Computed values

Q: What does r2SCAN give for LaTiNbO6 (space group Pna21)?
A: The ion-clamped dielectric constant (r²SCAN) is 5.40.

Task: estimate the r²SCAN+rVV10 result for Ta2SiTe2 (space group R3m).
Answer: mass density 9.59 g/cm^3, formation energy ΔE_cp relative to the most competing phases 287 meV atom⁻¹, cohesive energy E_c 5.55 eV/atom and DOS(E_F) 0.44 per eV per atom

Q: What does r2SCAN give for LaAlGe (lanthanum aluminum germanide) (space group I41md)?
A: The mass density is 5.60 g/cm^3, the formation energy ΔE_cp relative to the most competing phases is -65 meV atom⁻¹, the cohesive energy E_c is 4.60 eV/atom and the DOS(E_F) is 0.12 per eV per atom.

Task: estimate the HSE06 result for PaO2Br (space group Cmcm).
Answer: calculated electronic band gap 3.83 eV

Task: estimate the r2SCAN result for PtAg3 (space group Pm-3m).
Answer: ΔH_f -0.02 eV/atom

Q: What does r²SCAN, averaged at 300 K give for Y2Th3MoO12 (space group P4/nbm)?
A: The direction-averaged hole mass is 1.78 m_0.

Task: estimate the PBEsol result for BaSr2Cu6Al3 (space group P-3m1).
Answer: calculated electronic band gap 0.00 eV

Task: estimate the r2SCAN result for Li2NiP2 (space group I-4m2).
Answer: mass density 3.34 g/cm^3, cohesive energy E_c 3.50 eV/atom and DOS(E_F) 0.338 per eV per atom